First-principles data

1. an isolated pair of neutral Ar and La atoms, lowest electronic state found, the interaction energy over the bare nuclei's repulsion: scalar-relativistic r2SCAN (remark: not checked against measurements; r2SCAN's free La atom has a configuration that isn't the lowest in CCSD(T)) screening function (2.8 Å apart) 5.19e-05, screening function (3 Å apart) 2.57e-05, screening function (3.25 Å apart) 1.11e-05, screening function (3.5 Å apart) 5.06e-06
2. isolated neutral He–Au diatomic system, lowest-energy state found, ratio of the interatomic potential to the unscreened nuclear repulsion: scalar-relativistic r2SCAN (remark: not checked against measurements) screening function (1.4 Å apart) 0.00191, screening function (1.5 Å apart) 0.00137, screening function (1.6 Å apart) 0.00101, screening function (1.8 Å apart) 0.000596, screening function (2 Å apart) 0.000375, screening function (2.2 Å apart) 0.000237
3. isolated neutral Si–Sr diatomic system, lowest-energy state found, ratio of the interatomic potential to the unscreened nuclear repulsion: scalar-relativistic r2SCAN (remark: not checked against measurements) screening function (1.1 Å apart) 0.0111, screening function (1.2 Å apart) 0.00808, screening function (1.3 Å apart) 0.00582, screening function (1.4 Å apart) 0.00417, screening function (1.5 Å apart) 0.00298, screening function (1.6 Å apart) 0.00212
4. isolated O⁰–O⁰ atom pair, lowest-energy state found, ratio of the interatomic potential to the unscreened nuclear repulsion: scalar-relativistic r2SCAN (remark: not checked against measurements) screening function (0.3 Å apart) 0.224, screening function (0.35 Å apart) 0.182, screening function (0.4 Å apart) 0.145, screening function (0.45 Å apart) 0.114, screening function (0.5 Å apart) 0.0887, screening function (0.6 Å apart) 0.0517
5. an isolated pair of neutral K and Mn atoms, lowest electronic state found, the interaction energy over the bare nuclei's repulsion: scalar-relativistic r2SCAN (remark: not checked against measurements) screening function (3 Å apart) 1.7e-05, screening function (3.25 Å apart) -7.32e-05
6. an isolated pair of neutral Ar and Nb atoms, lowest electronic state found, the interaction energy over the bare nuclei's repulsion: scalar-relativistic r2SCAN (remark: not checked against measurements) screening function (0.25 Å apart) 0.188, screening function (0.3 Å apart) 0.149, screening function (0.35 Å apart) 0.121, screening function (0.4 Å apart) 0.0972, screening function (0.45 Å apart) 0.0778, screening function (0.5 Å apart) 0.0634
7. an isolated pair of neutral Ca and I atoms, lowest electronic state found, the interaction energy over the bare nuclei's repulsion: scalar-relativistic r2SCAN (remark: not checked against measurements) screening function (0.25 Å apart) 0.178, screening function (0.3 Å apart) 0.139, screening function (0.35 Å apart) 0.109, screening function (0.4 Å apart) 0.0877, screening function (0.45 Å apart) 0.0719, screening function (0.5 Å apart) 0.0599
8. isolated neutral Co–Se diatomic system, lowest-energy state found, ratio of the interatomic potential to the unscreened nuclear repulsion: scalar-relativistic r2SCAN (remark: not checked against measurements) screening function (0.6 Å apart) 0.0370, screening function (0.7 Å apart) 0.0251, screening function (0.8 Å apart) 0.0170
9. isolated neutral B–Tl diatomic system, lowest-energy state found, ratio of the interatomic potential to the unscreened nuclear repulsion: scalar-relativistic r2SCAN (remark: not checked against measurements; lacks spin-orbit coupling, which matters here) screening function (0.8 Å apart) 0.0188, screening function (0.9 Å apart) 0.0131, screening function (1 Å apart) 0.00918, screening function (1.1 Å apart) 0.00646, screening function (1.2 Å apart) 0.00450, screening function (1.3 Å apart) 0.00306
10. an isolated pair of neutral Rh and Au atoms, lowest electronic state found, the interaction energy over the bare nuclei's repulsion: scalar-relativistic r2SCAN (remark: not checked against measurements) screening function (0.9 Å apart) 0.00767, screening function (1 Å apart) 0.00524, screening function (1.1 Å apart) 0.00363, screening function (1.2 Å apart) 0.00253, screening function (1.3 Å apart) 0.00175, screening function (1.4 Å apart) 0.00120
11. isolated neutral Li–F diatomic system, lowest-energy state found, ratio of the interatomic potential to the unscreened nuclear repulsion: scalar-relativistic r2SCAN (remark: not checked against measurements) screening function (0.6 Å apart) 0.0817, screening function (0.7 Å apart) 0.0591, screening function (0.8 Å apart) 0.0374, screening function (0.9 Å apart) 0.0194, screening function (1 Å apart) 0.00568, screening function (1.1 Å apart) -0.00432
12. isolated neutral Nb–Rh diatomic system, lowest-energy state found, ratio of the interatomic potential to the unscreened nuclear repulsion: scalar-relativistic r2SCAN (remark: not checked against measurements) screening function (0.3 Å apart) 0.123, screening function (0.35 Å apart) 0.0982, screening function (0.4 Å apart) 0.0787, screening function (0.45 Å apart) 0.0623, screening function (0.5 Å apart) 0.0502, screening function (0.6 Å apart) 0.0342
13. isolated neutral Os–Au diatomic system, lowest-energy state found, ratio of the interatomic potential to the unscreened nuclear repulsion: scalar-relativistic r2SCAN (remark: not checked against measurements) screening function (0.45 Å apart) 0.0410, screening function (0.5 Å apart) 0.0317, screening function (0.6 Å apart) 0.0195, screening function (0.7 Å apart) 0.0126, screening function (0.8 Å apart) 0.00830, screening function (0.9 Å apart) 0.00554
14. isolated neutral Zn–La diatomic system, lowest-energy state found, ratio of the interatomic potential to the unscreened nuclear repulsion: scalar-relativistic r2SCAN (remark: not checked against measurements; r2SCAN's free La atom has a configuration that isn't the lowest in CCSD(T)) screening function (1.6 Å apart) 0.000989, screening function (1.8 Å apart) 0.000522, screening function (2 Å apart) 0.000258, screening function (2.2 Å apart) 0.000101, screening function (2.4 Å apart) 1.13e-05, screening function (2.6 Å apart) -3.74e-05
15. isolated neutral Al–Mn diatomic system, lowest-energy state found, ratio of the interatomic potential to the unscreened nuclear repulsion: scalar-relativistic r2SCAN (remark: not checked against measurements) screening function (0.15 Å apart) 0.355, screening function (0.2 Å apart) 0.270, screening function (0.25 Å apart) 0.214, screening function (0.3 Å apart) 0.173, screening function (0.35 Å apart) 0.137, screening function (0.4 Å apart) 0.108
16. isolated neutral N–Se diatomic system, lowest-energy state found, ratio of the interatomic potential to the unscreened nuclear repulsion: scalar-relativistic r2SCAN (remark: not checked against measurements) screening function (0.125 Å apart) 0.409, screening function (0.15 Å apart) 0.353, screening function (0.2 Å apart) 0.269, screening function (0.25 Å apart) 0.214, screening function (0.3 Å apart) 0.175, screening function (0.35 Å apart) 0.140
17. isolated neutral Sb–Xe diatomic system, lowest-energy state found, ratio of the interatomic potential to the unscreened nuclear repulsion: scalar-relativistic r2SCAN (remark: not checked against measurements) screening function (0.8 Å apart) 0.0159, screening function (0.9 Å apart) 0.0115, screening function (1 Å apart) 0.00825, screening function (1.1 Å apart) 0.00600, screening function (1.2 Å apart) 0.00445, screening function (1.3 Å apart) 0.00336
18. isolated neutral Ca–Ba diatomic system, lowest-energy state found, ratio of the interatomic potential to the unscreened nuclear repulsion: scalar-relativistic r2SCAN (remark: not checked against measurements) screening function (2.2 Å apart) 0.000423, screening function (2.4 Å apart) 0.000225, screening function (2.6 Å apart) 0.000106, screening function (2.8 Å apart) 3e-05, screening function (3 Å apart) -1.61e-05, screening function (3.25 Å apart) -3.87e-05
19. isolated neutral Br–Lu diatomic system, lowest-energy state found, ratio of the interatomic potential to the unscreened nuclear repulsion: scalar-relativistic r2SCAN (remark: not checked against measurements) screening function (0.35 Å apart) 0.0836, screening function (0.4 Å apart) 0.0648, screening function (0.45 Å apart) 0.0513, screening function (0.5 Å apart) 0.0410, screening function (0.6 Å apart) 0.0260, screening function (0.7 Å apart) 0.0168
20. isolated neutral S–Hg diatomic system, lowest-energy state found, ratio of the interatomic potential to the unscreened nuclear repulsion: scalar-relativistic r2SCAN (remark: not checked against measurements) screening function (2.2 Å apart) -6.31e-05, screening function (2.4 Å apart) -7.85e-05
21. an isolated pair of neutral P and Ca atoms, lowest electronic state found, the interaction energy over the bare nuclei's repulsion: scalar-relativistic r2SCAN (remark: not checked against measurements) screening function (1.6 Å apart) 0.00222, screening function (1.8 Å apart) 0.000726, screening function (2 Å apart) -0.000165, screening function (2.2 Å apart) -0.000614
22. isolated neutral Mg–Zn diatomic system, lowest-energy state found, ratio of the interatomic potential to the unscreened nuclear repulsion: scalar-relativistic r2SCAN (remark: not checked against measurements) screening function (1.1 Å apart) 0.00808, screening function (1.2 Å apart) 0.00597, screening function (1.3 Å apart) 0.00454, screening function (1.4 Å apart) 0.00352, screening function (1.5 Å apart) 0.00276, screening function (1.6 Å apart) 0.00219
23. an isolated pair of neutral In and Au atoms, lowest electronic state found, the interaction energy over the bare nuclei's repulsion: scalar-relativistic r2SCAN (remark: not checked against measurements) screening function (1.5 Å apart) 0.000959, screening function (1.6 Å apart) 0.000626, screening function (1.8 Å apart) 0.000219, screening function (2 Å apart) 1.45e-05, screening function (2.2 Å apart) -8.63e-05, screening function (2.4 Å apart) -0.000133
24. isolated neutral Ga–Te diatomic system, lowest-energy state found, ratio of the interatomic potential to the unscreened nuclear repulsion: scalar-relativistic r2SCAN (remark: not checked against measurements; the basis may hold a barely bound electron too tightly) screening function (0.4 Å apart) 0.0796
25. isolated neutral N–Ru diatomic system, lowest-energy state found, ratio of the interatomic potential to the unscreened nuclear repulsion: scalar-relativistic r2SCAN (remark: not checked against measurements) screening function (0.15 Å apart) 0.342, screening function (0.2 Å apart) 0.268, screening function (0.25 Å apart) 0.211, screening function (0.3 Å apart) 0.165, screening function (0.35 Å apart) 0.131, screening function (0.4 Å apart) 0.105
26. isolated neutral Rb–Pd diatomic system, lowest-energy state found, ratio of the interatomic potential to the unscreened nuclear repulsion: scalar-relativistic r2SCAN (remark: not checked against measurements) screening function (1.3 Å apart) 0.00250, screening function (1.4 Å apart) 0.00169, screening function (1.5 Å apart) 0.00112, screening function (1.6 Å apart) 0.000712, screening function (1.8 Å apart) 0.000234, screening function (2 Å apart) 1.23e-05
27. an isolated pair of neutral Zn and Hg atoms, lowest electronic state found, the interaction energy over the bare nuclei's repulsion: scalar-relativistic r2SCAN (remark: not checked against measurements) screening function (0.8 Å apart) 0.0117, screening function (0.9 Å apart) 0.00812, screening function (1 Å apart) 0.00573, screening function (1.1 Å apart) 0.00406, screening function (1.2 Å apart) 0.00285, screening function (1.3 Å apart) 0.00199
28. isolated neutral Ag–Ba diatomic system, lowest-energy state found, ratio of the interatomic potential to the unscreened nuclear repulsion: scalar-relativistic r2SCAN (remark: not checked against measurements) screening function (0.35 Å apart) 0.0876, screening function (0.4 Å apart) 0.0698, screening function (0.45 Å apart) 0.0567, screening function (0.5 Å apart) 0.0465, screening function (0.6 Å apart) 0.0312, screening function (0.7 Å apart) 0.0213
29. isolated neutral K–W diatomic system, lowest-energy state found, ratio of the interatomic potential to the unscreened nuclear repulsion: scalar-relativistic r2SCAN (remark: not checked against measurements) screening function (0.3 Å apart) 0.120, screening function (0.35 Å apart) 0.0933, screening function (0.4 Å apart) 0.0734, screening function (0.45 Å apart) 0.0579, screening function (0.5 Å apart) 0.0461, screening function (0.6 Å apart) 0.0306
30. isolated neutral Sc–Sb diatomic system, lowest-energy state found, ratio of the interatomic potential to the unscreened nuclear repulsion: scalar-relativistic r2SCAN (remark: not checked against measurements) screening function (1.2 Å apart) 0.00602, screening function (1.3 Å apart) 0.00437, screening function (1.4 Å apart) 0.00314, screening function (1.5 Å apart) 0.00225, screening function (1.6 Å apart) 0.00161, screening function (1.8 Å apart) 0.000678
31. isolated neutral Zr–Pt diatomic system, lowest-energy state found, ratio of the interatomic potential to the unscreened nuclear repulsion: scalar-relativistic r2SCAN (remark: not checked against measurements) screening function (0.8 Å apart) 0.0118, screening function (0.9 Å apart) 0.00790, screening function (1 Å apart) 0.00529
32. isolated neutral Ti–Pt diatomic system, lowest-energy state found, ratio of the interatomic potential to the unscreened nuclear repulsion: scalar-relativistic r2SCAN (remark: not checked against measurements) screening function (0.7 Å apart) 0.0197, screening function (0.8 Å apart) 0.0129, screening function (0.9 Å apart) 0.00856